First-principles data

r2SCAN predicts that tetragonal TbFe2Si2 (terbium iron silicide) (I4/mmm) has a modulus of rigidity of 72.6 GPa, an E of 184 GPa, a Poisson ratio of 0.27, a crystallographic density D_x of 6.94 g/cm3, a bulk modulus under hydrostatic loading of 131 GPa and an A^U of 0.45.